DFT results

KMnAlO4 (space group P2/m, no. 10) by HSE06 hybrid DFT -> calculated direct gap Eg^dir 4.25 eV